Simulation summary

Compound, Space group, Case, Theory, DOS within ~0.2 eV of E_F [states/eV per atom]
(001) BaPt4Si4 surface, "I4/m, #87", thickness t = 6.9 Å, r2SCAN+SOC, 0.420
TiW2, I4/mmm, "(001) surface, 14.2 Å film", r2SCAN+SOC, 1.130
TaWMoSi6, "I4mm, #107", -, r²SCAN, 0.186
Cu2Al, -, "(001) surface slab, ca. 11 Å thick, outermost aluminum exchanged for tin", DFT-LDA, 0.332